DFT results

alpha-cristobalite SiO2 (101) surface carrying 4.9 × 10¹⁴ single silanols/cm², band of the Si-O stretch of OH bonded to Si (mixed with the motion of the slab's own bonds; 3 modes per cell) at the reacting site after the step O-HfCl3* + HCOOH → O-HfCl2(O2CH)* + HCl (earlier: HfCl4 binds at O-H and loses Cl as HCl), cell area 1.6 nm²; rev-vdW-DF2 (remark: not checked against measurements; the product may have lower forms); IR intensity per cell with the field normal to the surface 76 km/mol